Calculated properties

At the PBEsol level, the Ag2SnS2Se(100) surface [Cmc21] (18.3 Å slab) shows a conduction band minimum below the vacuum level of 4.72 eV.